compound, system, theory, remark, transition level above valence band of 4H-SiC (0/-1) [eV]
near-interface H interstitial in the nitrided SiO2/4H-SiC(11-20) stack, "distance to interface 1 = 2.3 Å, in a-SiO2, CN(N) = 1 at q = +1, CN(Si) = 1 at q = -1", r2SCAN meta-GGA, one site in one model; a metastable level in HSE06; its depth differs with its charge; the same calculation in HSE06 missed its lab check, 1.10